Mn5Hf4Y in No. 123
functional: r2SCAN
magnetic moment per atom: 0.86 Bohr magnetons per atom

Ta5Hf4Ni in P4/mmm
functional: HSE06
calculated energy gap: 0.00 eV

CsRbSrH4 in Cmcm
functional: SCAN+rVV10
formation energy from the elements: -0.42 eV atom⁻¹

Al4AuCaGe2 in No. 166
functional: AM05
remark: doubtful: it includes the strain energy of another functional's geometry
formation energy from the elements: -0.39 eV atom⁻¹

SnPt5Sb in No. 123, at 3 gigapascals
functional: SevenNet-l3i5 (machine-learned potential)
volume per atom: 17.9 Å³ per atom

WV2MoSe8 in Cm, -0.8% biaxial strain in the (100) plane
functional: r2SCAN+D3(BJ)
largest V–ligand distance in the first coordination shell: 2.489 Å
perpendicular strain ε⊥ along the (100) normal: 0.480 %

In3Ga4P5As2 in No. 160, (0001) in-plane biaxial strain of +1.5%
functional: HSE06
calculated minimum direct energy gap: 0.939 eV

RuCoNi2Al6 in P3m1
functional: r2SCAN
formation energy from the elements: -0.52 eV atom⁻¹